1. TeH⁻ + CF3 channel of dissociative attachment to TeH(CF3) in the gas phase: B2GP-PLYP-D3(BJ)//ωB97X-D3(BJ) (remark: not checked against measurements) 0 K thermochemical limit for the reaction 0.14 eV
2. AlNi in Pm-3m, silver substituting for aluminum: optB86b-vdW on r2SCAN geometries (remark: not checked against measurements) Ag impurity formation energy, referenced to bulk Ag and bulk Al 1.70 eV
3. gas-phase reaction MoH2Cp2 + Si(O)(OSiH3)2 → MoH(OSiH(OSiH3)2)Cp2, second reactant: a molecular model of a silanone, which is an Si=O; surface modeled: silica: transition-state theory with Eckart tunneling on ωB97M-V//ωB97X-D3(BJ) (remark: not checked against measurements; overstated, as the saddle lies below the reactants) log10 of the high-pressure-limit rate constant (cm³ molecule⁻¹ s⁻¹) at 100 °C -12.2, log10 of the high-pressure-limit rate constant (cm³ molecule⁻¹ s⁻¹) at 200 °C -13.1, log10 of the high-pressure-limit rate constant (cm³ molecule⁻¹ s⁻¹) at 300 °C -13.6, log10 of the high-pressure-limit rate constant (cm³ molecule⁻¹ s⁻¹) at 400 °C -13.9
4. layered hexagonal (held flat) GaN with B on 16.7% of the cation sites, clamped to the wurtzite phase's (0001) plane at -1% biaxial strain, one quasi-random Ga40B8N48 cell: HSE06 on r2SCAN+rVV10 geometries (remark: not checked against measurements) energy relative to the wz film 417.8 meV per formula unit
5. wurtzite AlN with Cr on 4.17% of the cation sites, stress-free, one quasi-random Al46Cr2N48 cell: r2SCAN low-frequency dielectric constant for E ⊥ c, clamped cell 8.11, low-frequency dielectric constant for E ∥ c, clamped cell 9.54
6. silicon (amorphous, hydrogenated, 10 at.% H, cell formula H12Si108), reaction Si-H + HF → Si-F + H2 of one molecule with one Si-H bond, at one 1.49 Å bond picked as typical, with the attacked Si bonded to 2 H and 2 Si, and the leaving H to 1 Si, with the molecule beside it, before it reacts: r2SCAN+rVV10 (remark: a learned potential made the glass) net Bader charge of the silicon atom under attack 1.34 e, Bader charge q(H) of the leaving atom -0.62 e, QTAIM charge of the molecule's F atom -0.81 e, transferred-H Bader charge 0.70 e
7. ZrHfO4 in Pc, magnesium substituting for hafnium, polar orthorhombic phase, Hf and Zr in alternate (001) planes, charge -1, spin 1/2, about C1 symmetry, nucleus: Mg with 6 O at 2.10 to 2.21 Å, part of the defect, 2.11 Å from the atom with the most spin: PBEsol on HSE06 geometries ²⁵Mg nuclear quadrupole coupling constant 4.87 MHz, integrated spin magnetization in the atom's Voronoi volume -0.004 electrons
8. N at the symmetric Σ3 (111)[1-10] tilt GB in body-centered cubic Mo, interstitial, 5.82 solute atoms/nm²: PBEsol + Landauer transport (remark: the same calculation in r2SCAN missed its lab check on pure metals' clean boundaries) solute-induced increase in specific grain boundary resistance 0.274 fΩ m², specific resistance 1.04 fΩ m², mean electron reflection probability 56.6 %, Landauer conductance per unit area 0.5424 ×10¹⁵ S/m²
9. the aqueous cleavage of the Si-N bond of Si(NH2)2F-NH2 (a cluster model of silicon nitride) by water (helped by H3PO4), 3 further explicit waters, etchant at 1 mol/L, an alternative to the lowest path found, associative path: ωB97M-V/C-PCM//B3LYP-D4 (remark: this method missed its lab check; ωB97M-V's Si-N barriers are far below those from measured etch rates) Gibbs free energy of activation ΔG‡ at 25 °C for the greatest climb from the reactants or any previously reached minimum 118.2 kJ/mol
10. splitting of chemisorbed Ru(PF3) into a ruthenium adatom and adsorbed PF3 on Ru(0001): optB88-vdW//rev-vdW-DF2 (remark: the same calculation in rev-vdW-DF2 missed its lab check; a bond is so stretched that an adsorbate may be little more than its pieces; a ligand is bound by another atom than usual) E_TS − E_IS, with the adsorbed reactant as initial state 0.46 eV
11. a-In-Zn-O (cation ratio In:Zn = 2:1), O atom (bonded to 3 In and 1 Zn; 3.03 Å from the defect) (the higher in coupling of 2 such) at interstitial H (charge -1; as H on metal; nearest metals Zn at 1.7 Å, In at 1.8 Å, Zn at 3.0 Å, In at 3.2 Å and In at 3.3 Å): HSE06 on r2SCAN geometries (remark: such values missed their lab check; a learned potential made the glass; usually not the lowest form at this charge) C_Q(¹⁷O) 5.20 MHz
12. C in Fd-3m, 1/6[11-2](111) slip, glide-set plane, stretched 3% along the slip-plane normal, with the work term of that constant normal stress included in the energy: LDA on r2SCAN geometries (remark: not checked against measurements) γ_usf with in-plane atomic positions held fixed and relaxation along the plane normal 5479 mJ/m², γ-surface energy at the full slip vector, atoms relaxed only perpendicular to the slip plane 91.4 mJ/m²
13. a-In-Zn-O (cation ratio In:Zn = 1:1), In atom (bonded to 5 O; 3.75 Å from the defect) at interstitial H (charge +1; as a hydroxyl; nearest metals Zn at 2.4 Å, Zn at 2.6 Å, In at 2.6 Å, In at 2.8 Å and In at 3.0 Å): LAK on r2SCAN geometries (remark: such values missed their lab check, which had only other elements; a learned potential made the glass) ¹¹⁵In quadrupolar coupling constant C_Q 272 MHz
14. gas-phase reaction BCl2(NMe2) → BCl(NMe2) + Cl: ωB97M-V//PBE0-D3(BJ) (remark: not checked against measurements) bond-breaking enthalpy at 298 K 510.6 kJ/mol, Gibbs energy change on reaction at 298 K and 1 bar 467 kJ/mol, Gibbs energy change on reaction at 500 K and 1 bar 437 kJ/mol, Gibbs energy change on reaction at 700 K and 1 bar 407 kJ/mol
15. the aqueous cleavage of the Si-N bond of Si(OH)3-NH2 (a cluster model of silicon nitride) by water (helped by HF), 3 further explicit waters, etchant at 1 mol/L, an alternative to the lowest path found, associative path: PBE0-D3(BJ)/SMD//B3LYP-D4 (remark: this method missed its lab check; ωB97M-V's Si-N barriers are far below those from measured etch rates) Gibbs free energy of activation ΔG‡ at 25 °C for the greatest climb from the reactants or any previously reached minimum 50.8 kJ/mol
16. wurtzite GaN in P63mc, lithium substituting for gallium, charge +1, spin 3/2, about Cs symmetry, nucleus: Ga with 4 N at 1.93 to 1.95 Å, 1.95 Å from the atom with the most spin: PBEsol on HSE06 geometries (remark: a lower, rearranged state exists; the ground state is unsure; the isotropic part lacks core polarization) gallium-69 contact hyperfine constant -24.4 MHz, Ga-69 dipolar hyperfine constant A_dip (A∥ = A_iso + 2A_dip) 0.64 MHz
17. amorphous In-Ga-Zn oxide (In:Ga:Zn = 10:1:1), In atom (neighbours O at 2.09, 2.11 and 2.27 Å; nearest metal In at 3.20 Å; 2.19 Å from the defect) with the most spin in its sphere at an O vacancy (charge +1; the missing O was bonded to 3 In and 1 Zn; nearest metals In at 2.2 Å, In at 2.2 Å, Zn at 2.7 Å, In at 2.8 Å and Zn at 3.7 Å): r2SCAN (remark: not checked against measurements; a learned potential made the glass; this method's Ga and In couplings were 30 to 70% too small in two measured radicals; the isotropic part lacks core polarization; this form is never the stable one in HSE06) isotropic ¹¹⁵In HFCC 4510 MHz, smallest-magnitude eigenvalue of the In-115 hyperfine matrix 4423 MHz, ¹¹⁵In HFCC (intermediate-magnitude principal component) 4424 MHz, ¹¹⁵In A-tensor principal value (largest by absolute value) 4681 MHz
18. amorphous InGaZnO4 with a low mass density of 5.53 g cm⁻³, O atom (bonded to 2 Ga and 1 Zn at 1.85 to 1.99 Å), no defects, quench #1: LAK on r2SCAN geometries (remark: such values missed their lab check; a learned potential made the glass) C_Q(¹⁷O) 4.41 MHz
19. bare, unpassivated (0001) surface of the α polymorph of Al2O3, surface Al atom (bonded to 3 O and H; 0.3 Å above the adsorbate-free surface's top heavy atom; one of 2 alike) beside reacted SiH4 (split into SiH3 (on Al and O) and H (on Al)), 0.73 nm⁻² coverage: HSE06 ΔSCF on r2SCAN+rVV10 geometries (remark: its lab check passed, but had no case like this; other products may be lower) aluminum 2p3/2 core-electron binding energy shift (ΔCEBE) from the same level in the substrate 0.05 eV
20. Sr_Al substitutional defect at the 180° DW on (11-20) in wz-AlN, armchair-type inversion boundary, defect charge -1, wall area per defect 107 Å²: PBEsol on r2SCAN+rVV10 geometries (remark: not checked against measurements; a deeper place may be missing; uncorrected for its images' field, which can attract the wall) binding energy of the defect to the domain wall, positive for attraction 0.050 eV
21. Al(CH2CHCH2)(N(CH3)2)2/CoAl(110) (Al/Co-terminated): detailed balance with unit sticking on rev-vdW-DF2 (remark: this method missed its lab check on binding energies; the program warned about an electronic state) log10 of the desorption rate constant in s⁻¹ at 200 °C -13.6, log10 of the desorption rate constant in s⁻¹ at 300 °C -7.3, log10 of the desorption rate constant in s⁻¹ at 400 °C -2.9
22. amorphous 1:1:4 indium-gallium-zinc oxide, In atom (bonded to 5 O at 2.06 to 2.15 Å), no defects, quench #4: r2SCAN with semicore states (remark: such values missed their lab check, which had only other elements; a learned potential made the glass) ¹¹⁵In quadrupolar coupling constant C_Q 220 MHz
23. the gas-phase dissociative ionization e⁻ + Zr(CF3)(OMe)3 → Zr(CF3)(OMe)2⁺ (rearranged) + OCH3 + 2 e⁻: ωB97M-V//ωB97X-D3(BJ) (remark: not checked against measurements) 0 K thermochemical limit for the reaction 10.00 eV
24. a free-standing (001) film of 10 cation layers cut from rutile (P42/mnm) TiO2, 2×2 cell, with 2 × (O replaced by 2 F) on each face per 84 Å² cell: LDA on r2SCAN+rVV10 geometries (remark: not checked against measurements; these methods wrongly put other TiO2 phases below rutile) energy relative to the bulk rutile (P42/mnm) phase and free HF and H2O at 0 K 183.1 meV per cation
25. ε-CoSi, tin substituting for cobalt: RPBE (remark: not checked against measurements) relaxation volume 16.2 Å^3, dE_f/dε for biaxial strain in the (001) plane, tension positive -253 meV/%, strain derivative of the defect formation energy under uniaxial tension along [100] -91 meV/%
26. F on O's site in amorphous In-Ga-Zn oxide (In:Ga:Zn = 1:2:1), at an O site originally bonded to Zn at 1.99 Å, In at 2.16 Å, Ga at 2.18 Å, In at 2.23 Å: DD-PBE0 (remark: a learned potential made the glass; not checked against measurements; one site in one model) incorporation energy of ½F2 into the O vacancy (initial charge 0, final charge +1, Fermi energy at the CBM, negative if exothermic) -4.24 eV, incorporation energy of ½F2 into the O vacancy (initial charge +2, final charge +1, Fermi energy at the CBM, negative if exothermic) -5.90 eV
27. the gas-phase dissociative electron attachment e⁻ + WO2(OH) → WO(OH) + O⁻: r2SCAN-D4//ωB97X-D3(BJ) (remark: not checked against measurements) 0 K thermochemical limit for the reaction 5.93 eV
28. gas-phase reaction SiF3(NHtBu) → SiF3(NH2) + Me2C=CH2: ωB97M-V//PBE0-D3(BJ) (remark: not checked against measurements) ΔH^‡(298 K), single step 279.3 kJ/mol, Gibbs free energy of activation at 298 K and 1 bar (one step) 277 kJ/mol, Gibbs free energy of activation at 500 K and 1 bar (one step) 275 kJ/mol, Gibbs free energy of activation at 700 K and 1 bar (one step) 274 kJ/mol
29. Co dissolved interstitially in amorphous silicon nitride SiN:H with 20% H, q = +2, E_F = E_g/2 above the VBM, average of the lowest-energy sites of all cells: r2SCAN+rVV10 on r2SCAN geometries (remark: not checked against measurements; the glass is a bond-switching model; the glass settled further in some cells; the guest binds to a flaw of the glass in some cells) solution energy referenced to bulk Co 2.94 eV, solution energy relative to a free cobalt atom -1.95 eV
30. α-cristobalite SiO2(101) with 4.9 single silanols per nm², C atom (bonded to H, 2 C and Y; one of 12 alike) of intact adsorbed Y(MeCp)3, coverage 0.61 per nm²: PBEsol ΔSCF on r2SCAN+rVV10 geometries (remark: not checked against measurements) core-level C 1s binding-energy shift (relative to C bonded to H, 2 C and Y in gaseous Y(MeCp)3, 1.41, 1.42 and 2.65 Å from its heavy neighbours) -0.40 eV
31. gaseous bis(tert-butylimido)bis(dimethylamido)tungsten (W(NtBu)2(NMe2)2), W atom (bonded to 4 N), molecule in vacuo: r2SCAN on r2SCAN+rVV10 geometries ground-state Bader charge of W 2.41 e, Bader charge of W with the core hole (hole charge included) 2.14 e
32. hcp Ru(0001) / Pnma Rh2Si(010) junction, stacking from bottom to top, 12:2 coincidence cell, strain ≤ 2.4%, close-packed rows rotated by 3° from one crystal to the next: PBEsol + Landauer transport (remark: the same calculation in r2SCAN missed its lab check on sharp joins of pure metals; an idealized interface) specific resistance 1.98 fΩ m², mean probability of electron backscattering into the lower Ru for incidence from that side 81.6 %, ⟨R⟩ from the top Rh2Si side 38.2 %, Landauer conductance per unit area 0.3030 ×10¹⁵ S/m²